{"formula": "amorphous InGaZnO4 of low density (4.75 g/cm³)", "case": "O atom (bonded to 2 In and 1 Zn; 2.64 Å from the defect) at interstitial H (charge -1; as H on metal; nearest metals In at 1.9 Å, In at 2.1 Å, In at 2.8 Å, In at 2.8 Å and Zn at 2.9 Å)", "xc": "LAK on r²SCAN geometries", "remark": "such values missed their lab check; a learned potential made the glass; the structure isn't a minimum in HSE06; usually not the lowest form at this charge", "¹⁷O QCC (C_Q) [MHz]": 4.54}
{"formula": "amorphous Ga2O3", "case": "O atom (bonded to 3 Ga; 2.65 Å from the defect) (the 2nd highest in coupling of 3 such) at an O vacancy holding two H (charge +2; as one H on metal and a hydroxyl; the missing O was bonded to 3 Ga; nearest metals Ga at 1.8 Å, Ga at 1.9 Å, Ga at 2.4 Å, Ga at 3.1 Å and Ga at 3.5 Å)", "xc": "LAK on r²SCAN geometries", "remark": "such values missed their lab check; a learned potential made the glass", "¹⁷O QCC (C_Q) [MHz]": 4.53}